Computed values

We ran PET-OMAD-S (machine-learned potential) on TiW [Cmme] and found that its heat of formation is 0.0 eV/atom.
We ran r2SCAN+D3(BJ)-ATM on the (10-10) facet of rhombohedral MgVN2 [R-3m, #166] (4.2 Å thick film) and found that its E_vac − EF is 4.2 eV.
We ran HSE06 on tetragonal NbPt6In [P4/mmm, #123] and found that its electronic DOS in a window of about ±0.4 eV centered on the Fermi energy is 0.197 states/eV per atom.
When a sheet of CaSn2O3 [Pnma] (1 layer) is calculated with r2SCAN+D3(BJ), the energy of cleavage is 0.4 J m⁻².
When monoclinic Hf5In2 [C2/m, #12] is calculated with r2SCAN, the bulk elastic modulus is 105 GPa.
We ran r2SCAN on a neutral missing Ge atom in trigonal NaGeP [P3m1, #156] (72-atom simulation cell, with respect to the elemental phases) and found that its E_form is 2.7 eV.
We ran r2SCAN on the (001) facet of monoclinic NaRuPb2O6 [P21/c, #14] (8.1 Å thick film) and found that its mean NN distance is 2.010 angstrom, its separation of the film's two opposite outermost atomic planes is 7.880 angstrom and its shortest interatomic distance is 1.772 angstrom.
We ran N12-SX on the (010) facet of monoclinic Al2Si2O7 [P21/c, #14] (9.3 Å thick film) and found that its conduction band minimum below the vacuum level is 2.7 eV.
We ran HSE06 on Hf substituting for Zr in YZrZn [Cmcm] (1 in 12) and found that its energy of substitution is 0.1 eV.
When the (100) facet of orthorhombic GaAlNAs [Pmn21, #31] (13.9 Å thick film) is calculated with LDA (remark: doubtful: it includes the strain energy of another functional's geometry), the specific surface energy is 0.8 J m⁻².
When the (100) facet of orthorhombic YNiO3 (8.2 Å thick film) is calculated with PBEsol, the total magnetic moment per atom is 0.1 μB/atom.
We ran r2SCAN+rVV10 on orthorhombic Ca3InN3 [Cmcm, #63] (remark: doubtful: it includes the strain energy of another functional's geometry) and found that its heat of formation is -0.8 eV/atom.
We ran PBEsol on a neutral N interstitial in Ca5Sn2Sb [I4/mcm] (32-atom cell) and found that its electronic DOS in a window of about ±0.4 eV centered on the Fermi energy is 0.366 states/eV per atom.
We ran PET-OMAD-S (machine-learned potential) on trigonal Hf3TiBi2P2 [P3m1, #156] and found that its volume is 20 Å³ per atom.
We ran PBEsol on Co7RhZn4B4 [P1] and found that its electronic DOS in a window of about ±0.4 eV centered on the Fermi energy is 0.750 states/eV per atom and its energy of mixing ΔE_mix (reference states: Rh2ZnB and Co2ZnB, both in space group Cmcm) is 13.77 meV per atom.
We ran PBEsol on In substituting for Sn in SnGeSi4 [P-3m1] (1 in 6) and found that its energy of substitution is 0.2 eV.
We ran HSEsol on an As substitutional on Ge in hexagonal BaRh3Ge2 [P6/mmm, #191] (on 1 of 12 sublattice sites) and found that its electronic DOS in a window of about ±0.4 eV centered on the Fermi energy is 0.249 states/eV per atom.
When tetragonal K2Na2SSe [P4mm, #99] is calculated with DD-r2SCANH, the theoretical largest energy gap near the Fermi level is 4.417 eV and the theoretical HOMO-LUMO gap is 4.417 eV.
When a neutral missing N atom (site 2 of 4) in monoclinic V3Mo5N8 [P2/m, #10] (32-site supercell) is calculated with r2SCAN, the electronic DOS in a window of about ±0.4 eV centered on the Fermi energy is 0.384 states/eV per atom.
We ran MACE-MPA-0 (machine-learned potential) on monoclinic Mo5WIr4Ni2 [Cm, #8] and found that its speed of sound (shear waves, polycrystal) is 2.521 km/s and its θD^el is 347.5 K.
We ran MS-B86bl on TaW3Mo8 [Immm] and found that its electronic DOS in a window of about ±0.4 eV centered on the Fermi energy is 0.520 states/eV per atom.
We ran rVV10 on monoclinic In2GaSe3 [C2/m, #12] and found that its theoretical largest energy gap near the Fermi level is 0.689 eV and its theoretical HOMO-LUMO gap is 0.689 eV.
When a sheet of tetragonal BiOCl [P4/nmm] (1 layer) is calculated with MACE-MPA-0 (machine-learned potential) (remark: doubtful: it includes the strain energy of another functional's geometry), the heat of formation is -1.4 eV/atom.
When Sn substituting for In in SrMg5In2 [Immm] (1 in 6) is calculated with MS2 (remark: doubtful: it includes the strain energy of another functional's geometry), the energy of substitution is -0.4 eV.
We ran MACE-MPA-0 (machine-learned potential) on the (100) facet of tetragonal Zr2Ni2Sb [P4/mbm, #127] (10.2 Å thick film) and found that its specific surface energy is 1.6 J m⁻².
When a Hg substitutional on In (next to 4 P) in trigonal In3Ga3P2As4 [P3m1, #156] (on 1 of 9 sublattice sites) is calculated with N12, the energy of substitution is 1.3 eV.
When an isolated sheet of triclinic AgP2F12 [P-1, #2] (layer number N = 1) is calculated with vdW-DF-cx, the heat of formation is -2.2 eV/atom.
We ran PBEsol on the (10-10) facet of hexagonal BaPdIn [P-62m, #189] (13.4 Å thick film) and found that its specific surface energy is 0.7 J m⁻².
When the (110) facet of tetragonal BeH2 [I-42d, #122] (5.6 Å thick film) is calculated with LDA (remark: doubtful: it includes the strain energy of another functional's geometry), the specific surface energy is 1.1 J m⁻².
We ran GW (G0W0 from r2SCAN) on monoclinic Ag2H2OFI [P21, #4] and found that its theoretical largest energy gap near the Fermi level is 2.493 eV and its theoretical HOMO-LUMO gap is 2.493 eV.
When Li7VN4 [P42/nmc] is calculated with HSE06, the theoretical largest energy gap near the Fermi level is 3.470 eV and the theoretical HOMO-LUMO gap is 3.470 eV.
When YScN2 [I41/amd] is calculated with AM05 (remark: doubtful: it includes the strain energy of another functional's geometry), the heat of formation is -2.0 eV/atom.